Computed values

PBEsol on r2SCAN+rVV10 geometries predicts that a freestanding HfO₂ membrane with (1̄11) faces and 6 cation layers, derived from the monoclinic P21/c polymorph (bare, doped with 1 Y for Hf and 1 interstitial H per 44 Å² cell, dopants in the second cation layer) (remark: not checked against measurements) has a solution energy (taking up bixbyite Y2O3 and H2O and giving off monoclinic HfO2) of 0.145 eV per Y and a ΔE_vac(doped) − ΔE_vac(undoped) with ΔE_vac taken as dopant-side face minus far face of 0.06 eV. r2SCAN+rVV10 predicts that an unsupported 6-cation-layer Hf₀.₅Zr₀.₅O₂ (101) slab cleaved from the tetragonal P42/nmc phase (indexed on a 3.6 × 3.6 × 5.2 Å cell, Hf and Zr in alternate planes, bare, doped with 2 Y for Hf and 1 O vacancy per 45 Å² cell, dopants in the second cation layer) (remark: not checked against measurements) has a solution energy E_sol with respect to C-type Y₂O₃ and monoclinic HfO₂ of -0.700 eV per Y and a ΔE_vac(doped) − ΔE_vac(undoped) with ΔE_vac taken as dopant-side face minus far face of -1.11 eV.